Simulation summary

Q: What does SCAN+rVV10 give for CaZn3SSe3 in P3m1 (remark: doubtful: the cell isn't fully relaxed)?
A: The volume per atom is 24 A^3/atom.

Task: estimate the DFT-r2SCAN result for ZnBeSe2 in I-42d.
Answer: volume per atom 20 A^3/atom